First-principles data

optB88-vdW//rev-vdW-DF2 run on the reaction Ni(CH2CHCH2)2* → Ni(CH2CHCH2)(CH2CHCH)* + H* on Al-terminated Ni2Al3(10-11) (remark: this method puts whole depositions too far uphill) finished: reaction energy (each species adsorbed separately) = -0.68 eV
LAK on r2SCAN geometries run on F-43m GaP with [Zn_Ga] = 1.5×10²¹ cm⁻³ (6.25% of Ga sites), regularly spaced neutral dopants, constrained to the pristine r2SCAN cell, no SO coupling (remark: not checked against measurements) finished: dopant scattering potential for holes (rms matrix element times cell volume, between states 0.81 Å⁻¹ apart and 0.29 eV from the band edge) = 66 eV Å³
binary-encounter-Bethe (BEB) theory on G0W0 levels//ωB97X-D3(BJ) run on gaseous Sb(OH)3, name: trihydroxoantimony (remark: not checked against measurements) finished: total electron-impact ionization cross section at 12 eV = 0.171 Å², total electron-impact ionization cross section at 15 eV = 1.19 Å², total electron-impact ionization cross section at 20 eV = 3.25 Å², total electron-impact ionization cross section at 30 eV = 6.35 Å², total electron-impact ionization cross section at 50 eV = 9.16 Å², total electron-impact ionization cross section at 70 eV = 9.97 Å²
r2SCAN+rVV10 run on polar orthorhombic HfO2 (space group Pca2_1) with 6.25% of the cations replaced by La and 6.25% by Nb, (001) film with εxx = εyy = -2% in the film plane, one Hf28La2Nb2O64 SQS supercell, homogeneous reversal via space group Pbcm, O atoms traversing the cation planes finished: volume per cation site (at the transition state) = 32.71 Å³, calculated band gap (at the transition state) = 3.59 eV
r2SCAN with half a core hole run on amorphous GaZnO_x (Ga/Zn = 5/1), O atom (neighbours Ga at 1.95 Å (which has 5 O), Ga at 1.97 Å (5 O), Ga at 2.09 Å (5 O), Zn at 2.21 Å (5 O)), quenched sample no. 1, free of defects, convolved with a 1 eV broadening function, energies calibrated on the observed peak of ZnO (remark: such values missed their lab check; a learned potential made the glass) finished: onset of the O K-edge absorption (where the cross-section reaches 0.25 Mb) = 532.50 eV, centroid of the O K-edge absorption (over 528 to 548 eV) = 539.17 eV, peak energy of the O K-edge absorption (1st of 3 peaks) = 535.2 eV, peak energy of the O K-edge absorption (2nd of 3 peaks) = 540.0 eV, peak energy of the O K-edge absorption (3rd of 3 peaks) = 542.0 eV
r2SCAN run on Hf0.25Zr0.75O2 (Pca2₁) doped with Ti at 6.25% of the cation sublattice, no applied stress, random alloy modelled by one Zr23Hf7Ti2O64 SQS, single-domain, axis convention: 1 the longest axis, 3 parallel to P on the fluorite-referenced branch (remark: not checked against measurements) finished: piezoelectric constant d33 = -2.6 pm/V, piezoelectric constant d31 = -9.7 pm/V, piezoelectric constant d32 = -3.2 pm/V, piezoelectric constant d15 = -7.9 pm/V, piezoelectric constant d24 = 7.1 pm/V, piezoelectric constant d33,f of a clamped film (along c) = -5.34 pm/V
ωB97M-V/SMD//B3LYP-D4 run on aqueous cleavage of the Si-O bond of SiF-O at a corner of the prism Si6O9, on the edge between its two triangles, whose other corners bear H (a cluster model of SiO2) by F⁻, microsolvated by 3 extra waters, 1 mol/L etchant, associative route, not the most favorable path found (remark: this method missed its lab check) finished: Gibbs energy barrier at 25 °C (largest rise from the reactants or any minimum reached first) = 58.0 kJ/mol
HSE06 run on carbon (Fd-3m), substitutional silicon atom neighboring a substitutional aluminum atom, lowest-energy structure taken separately for each charge finished: change in formation energy at a hydrostatic volume change of -1.5% (charge +1, Fermi level at the valence band top) = 669 meV, change in formation energy at a hydrostatic volume change of +1.5% (charge +1, Fermi level at the valence band top) = -658 meV, change in formation energy at -2% biaxial strain in the (001) plane in the most favourable orientation (charge +1, Fermi level at the valence band top) = 1699 meV, change in formation energy at +2% biaxial strain in the (001) plane in the most favourable orientation (charge +1, Fermi level at the valence band top) = -1311 meV, change in formation energy at -1% strain under uniaxial stress along [110] in the most favourable orientation (charge +1, Fermi level at the valence band top) = 275 meV, change in formation energy at +1% strain under uniaxial stress along [110] in the most favourable orientation (charge +1, Fermi level at the valence band top) = -473 meV
BEEF-vdW on rev-vdW-DF2 geometries run on clean β-Ga2O3(010), ordered monolayer of the alcohol C8H18O (R-OH → RO* + H*, R = octyl, H* on a surface anion), packing density 1.46 molecules/nm², 1 per supercell (remark: this kind of calculation missed its lab check; such changes were mostly too negative; includes a rearrangement of the surface) finished: change in work function on coating (the step in the vacuum level, with no band bending) = -0.52 eV
G0W0@ωB97X-D3(BJ)//ωB97X-D3(BJ) run on gaseous FeBr(CO)2, name: bromodicarbonyliron (remark: not checked against measurements; a ground state's spin is unsure) finished: binding energy of occupied level 19 (counted from the highest, with levels of like energy grouped) = 22.5 eV, binding energy of occupied level 20 (counted from the highest, with levels of like energy grouped) = 36.1 eV
r2SCAN run on amorphous GaZnO_x (Ga/Zn = 1/1), O atom (bonded to 1 Ga and 2 Zn at 1.87 to 1.99 Å), sample 5, generated by quenching, no defect introduced (remark: such values missed their lab check; a learned potential made the glass) finished: quadrupole coupling C_Q of ¹⁷O = -4.35 MHz, field-gradient asymmetry η = 0.33
PBEsol ΔSCF on r2SCAN+rVV10 geometries run on hydroxylated (0001) slab of hexagonal La2O3 (OH coverage: 10.0 nm⁻²), O atom (in C2H3O2; bonded to C, and to La of the surface; accepting an H bond from O) of the adsorbed product of the step OH* + AcOH → OAc* + H2O, adsorbed at a surface density of 0.83 × 10¹⁴ per cm² (remark: not checked against measurements; one of several forms of this termination; the surface is metastable, as it has a lower form; the product may have lower forms; a little less sure, as it converged slowly) finished: core-level O 1s binding-energy shift (relative to O bonded to C in gaseous AcOH) = -2.51 eV